Simulation summary

We ran r2SCAN on vanadium metal (Im-3m) and found that its density is 6.38 g/cm3, its energy relative to the most stable decomposition products is 0 meV/atom, its atomization energy per atom is 4.67 eV/atom and its density of states at the Fermi level is 1.67 per eV per atom. Measurements on it find a density of 6.11 g/cm³ (bcc) and a cohesive energy of 5.31 eV per atom (0 K).
We ran r2SCAN on Al2SiTe (C2/m) (no spin) and found that its density is 3.28 g/cm3 and its atomization energy per atom is 3.73 eV/atom.
We ran r2SCAN on CaGe4O9 (C2) and found that its density is 4.07 g/cm3, its energy relative to the most stable decomposition products is 242 meV/atom and its atomization energy per atom is 4.93 eV/atom. When CaGe4O9 (hexagonal) is measured, the density is 4.61 g/cm³.
We ran r²SCAN+rVV10 on Cd3BeS4 (I-42m) and found that its density is 4.52 g/cm3, its energy relative to the most stable decomposition products is 27 meV/atom and its atomization energy per atom is 3.39 eV/atom.